crystal & space group & system & functional & remark & result & experiment \\
\hline
PdSrF$_{4}$ & Fddd & - & r2SCAN & - & distance to the next valence band 0.00 eV & - \\
Sn$_{2}$Mg & Fddd & - & r2SCAN & - & states at the Fermi level per eV per atom of its element (Sn 5s) 0.079; states at the Fermi level per eV per atom of its element (Sn 5p) 0.46 & - \\
VAl$_{2}$La$_{3}$O$_{9}$ & C2/m & - & r2SCAN+U & - & energy above hull 24 meV/atom; density 6.56 g/cm³ & - \\
Mn$_{2}$Sb$_{2}$O$_{7}$ & P3$_{1}$21 & - & r2SCAN+U & - & mean electron effective mass 0.31 m_e & - \\
AuV$_{2}$C & R$\bar{3}$m & - & r2SCAN & - & colour CIELAB (L*) 82; colour CIELAB (a*) -2; colour CIELAB (b*) 9; colour CIELAB (C*) 9 & - \\
Yb$_{2}$EuSbBr$_{3}$ & P4/mmm & - & r2SCAN+rVV10 & - & resistivity times mean free path along worst axis 828 ×10⁻¹⁶ Ω m²; spin polarisation of current 97 % & - \\
Ho$_{2}$EuS$_{4}$ & Pnma & - & r2SCAN shifted to the HSE06 gap & - & refractive index at long wavelengths 2.45; electronic permittivity 5.98; refractive index at 589 nm 2.43; birefringence at long wavelengths 0.175; birefringence at 589 nm 0.300; onset of direct absorption at 1 per μm 1.65 eV & - \\
FeSn$_{2}$B$_{2}$O$_{6}$ & C2/m & - & r2SCAN+U+rVV10 & - & mean field temperature 16 K; Curie Weiss temperature -20 K & - \\
ReLuSr$_{2}$O$_{6}$ & P$\bar{1}$ & - & r2SCAN & - & formation energy -2.91 eV/atom & - \\
CoMg$_{4}$Y$_{9}$ & P6$_{3}$/mmc & - & r2SCAN & - & volume 28.3 Å³/atom & - \\
AlB2-type Ni$_{2}$Th & - & - & r2SCAN & elastically unstable & density 10.7 g/cm³ & - \\
MgZrZn4 & P6/mmm & - & r2SCAN & - & unscreened plasma energy of free electrons 5.23 eV; least unscreened plasma energy over polarisations 4.94 eV; lowest plasmon 14.27 eV; sunlight absorbed by an opaque piece 47 %; daylight through a 10 nm film 24 %; width of hyperbolic range 0.00 eV & - \\
InZnNbTi & Pmmm & - & r2SCAN & - & electrons per atom (filled shells, Ti 3d) 2.9; band centre from the Fermi level (filled shells, Ti 3d) -1.37 eV; electrons per atom (filled shells, Nb 4d) 4.6; band centre from the Fermi level (filled shells, Nb 4d) -1.69 eV; electrons per atom (filled shells, Zn 3d) 9.9; band centre from the Fermi level (filled shells, Zn 3d) -7.29 eV & - \\
Cr$_{3}$AlLi$_{4}$O$_{8}$ & P2/m & - & r2SCAN+U & - & calculated band gap 3.64 eV & - \\
GeTe & R-3m & - & HSE06 & - & calculated band gap with spin-orbit coupling 0.00 eV & GeTe (amorphous): optical gap = 0.5 eV (300 K, photon energy where absorption coefficient is 100 cm-1, optical absorption) \\
Li4Cd2Sn & R-3m & - & r2SCAN & - & field gradient Vzz (Cd) -1.46 ×10²¹ V/m²; field gradient's asymmetry (Cd) 0.00; field gradient Vzz (Sn) 4.46 ×10²¹ V/m²; field gradient's asymmetry (Sn) 0.00 & - \\
CoTmGe & Pnma & - & r2SCAN & - & formation energy -0.68 eV/atom & - \\
Ti2Au8Zn & C2/m & - & r2SCAN & - & interband ε2 (3 eV) 19; interband ε2 (5 eV) 7.9 & - \\
Fe$_{4}$Hf$_{3}$As$_{4}$ & Pm & - & r2SCAN & - & states at Fermi level with spin-orbit coupling 0.27 per eV per atom & - \\
Y4SiSe2 & Cmcm & - & r2SCAN+rVV10 & - & net magnetic moment 0.00 μB/atom & - \\
C$_{26}$H$_{18}$Cl$_{6}$FeN$_{10}$S$_{2}$ & P$\bar{1}$ & 57Fe Mössbauer spectroscopy & r2SCAN+rVV10 & - & isomer shift against α-iron (Fe) 0.37 mm/s; quadrupole splitting (Fe) -0.50 mm/s; field gradient Vzz (Fe) -2.96 ×10²¹ V/m²; field gradient's asymmetry (Fe) 0.22 & - \\
MnMo$_{4}$Si$_{3}$ & I4/mcm & - & r2SCAN & - & mean Bader basin volume (Mo) 14.5 Å³; mean Bader basin volume (Mn) 10.9 Å³; mean Bader basin volume (Si) 13.8 Å³ & - \\
C$_{13}$H$_{15}$ClINO$_{2}$ & P$\bar{1}$ & - & r2SCAN+rVV10 & - & electrons per atom (filled shells, C 2p) 2.8; band centre from the valence band top (filled shells, C 2p) -5.08 eV; electrons per atom (filled shells, H 1s) 0.6; band centre from the valence band top (filled shells, H 1s) -6.49 eV; electrons per atom (filled shells, O 2p) 5.0; band centre from the valence band top (filled shells, O 2p) -4.40 eV & - \\
ScYN$_{2}$ & R$\bar{3}$m & - & r2SCAN & - & bulk over shear modulus 1.34; longitudinal sound speed 8.50 km/s; transverse sound speed 5.20 km/s; mean sound speed 5.74 km/s; Debye temperature 727 K; minimum lattice thermal conductivity 1.9 W/(m K) & - \\